With r2SCAN, we obtain for Cr2Au5Si (Pbam, No. 55) (remark: not the ground state) a volume of 16.7 Å^3/atom.

Calculations on InAl2As3 (Cm, No. 8) (Cm order) with HSE06 yield a median of the optical transition energies of 5.011 eV and a ΔE vs. Cc order of 10.05 meV/atom.

With HSE06, we obtain for Zr8OsRu (P-1, No. 2) (-1.6% uniaxial strain along [001]) a volume of 20.6 Å^3/atom.

Calculations on FeGe2 (P4/mmm) (spins alternating (110) planes) with MS0 yield a magnetic moment per atom of 0.00 μB per atom.

Calculations on BaSrH2Br4 (P1, No. 1) (P1 order with 50% unlike pairs) with r2SCAN yield a volume of 28.6 Å^3/atom.

With r2SCAN, we obtain for GST124 (I-4m2, No. 119) a ΔE_f of 0.01 eV/atom. When GeSb2Te4 (phase not stated) is measured, the formation enthalpy is -92 kJ/mol, or -0.136 eV/atom.

With HISS, we obtain for C4H14Cl2CoN2O6 (P21/c, No. 14) a harmonic mean of the directional hole effective masses of 2.293 m₀ and a largest atomic spin magnetic moment of 2.728 μB.

With AM05, we obtain for Pb2TiO4 (I4/mmm, No. 139) a volume of 13.8 Å^3/atom.

Calculations on La4AgAuGe4 (Cm, No. 8) with PET-OMAD-S (machine-learned potential) yield a ΔE_f of -0.84 eV/atom.

Calculations on α-lithium nitride (-2.4% biaxial strain in the (0001) plane) with GW (G₀W₀@PBE) yield a calculated minimum direct band gap of 1.994 eV.

Calculations on CsAgPtF6 (P312, No. 149) (on the lattice of RbAgPtF6) with PBEsol yield a stiffness matrix element C11 of 54.50 GPa, a stiffness matrix element C12 of 51.52 GPa, a stiffness matrix element C13 of 29.17 GPa, a stiffness matrix element C33 of 28.29 GPa and a stiffness matrix element C44 of 15.86 GPa.

Calculations on FrKGaAgCl6 (F-43m, No. 216) with PET-MAD-S 1.6 (machine-learned potential) yield a softest optical mode frequency at q = 0 (negative if unstable) of 22.58 cm⁻¹.

With PET-OMat-S (machine-learned potential), we obtain for MnFe4Co15 (P4/mmm) a K_0 of 143 GPa.

With HISS, we obtain for YSi3 (Cmcm, No. 63) (at 2 GPa) a density of states within about 0.2 eV of the Fermi energy of 0.255 states/eV per atom.

Calculations on HgPb3Se2Te2 (Cmmm, No. 65) (+1.2% biaxial strain in the (010) plane) with SevenNet-l3i5 (machine-learned potential) yield a volume of 32.0 Å^3/atom.

Calculations on B2 RhIn (-0.5% biaxial strain in the (110) plane) with r2SCAN yield a density of states within about 0.2 eV of the Fermi energy of 0.573 states/eV per atom, a mean Fermi speed of 3.956 10⁵ m/s, an E(ε) − E(0) of 0.588 meV/atom and a half-trace of the in-plane stress tensor (compression negative) of -1.194 GPa.

Calculations on Ru7Si2O12 (C2/c, No. 15) (on the lattice of Fe7Si2O12) with PBEsol+SOC yield a magnetic moment per atom of 0.24 μB per atom.

Calculations on TaHf2SSe5 (Cm) with LDA (remark: doubtful: it includes the strain energy of another functional's geometry) yield a ΔE_f of -1.19 eV/atom.

With HSE06, we obtain for InSiO3 (P-31m, No. 162) (-3% uniaxial strain along [1-100]) a calculated VBM–CBM gap of 3.44 eV.

Calculations on C14H8S2 (P21/c, No. 14) with HSE06+D3(BJ) yield an average electron effective mass of 2.11 m₀.

With PBEsol, we obtain for CsCdCO3F (P-6m2) a softest optical mode frequency at q = 0 (negative if unstable) of -294.0 cm⁻¹, a mean electronic dielectric constant ε_∞ of 3.149 and a directionally averaged long-wavelength refractive index of 1.774.

Calculations on CeNi2P2 (I4/mmm) (-0.8% biaxial strain in the (100) plane) with PET-OMat-S (machine-learned potential) yield an E(ε) − E(0) of 1.577 meV/atom and a half-trace of the in-plane stress tensor (compression negative) of -2.133 GPa.

Calculations on TaRuCoGa (F-43m, No. 216) (+1% biaxial strain in the (111) plane) with r2SCAN yield a density of states within about 0.2 eV of the Fermi energy of 0.332 states/eV per atom, a mean Fermi speed of 3.858 10⁵ m/s, a spin polarization ratio near the Fermi energy of 96.57 %, a largest atomic spin magnetic moment of 1.169 μB, a μ_orb of the most magnetic element of 0.047 μB and an E(ε) − E(0) of 3.689 meV/atom.

Calculations on AuCuGaAl (F-43m, No. 216) with LDA yield a ΔE_f of -0.08 eV/atom.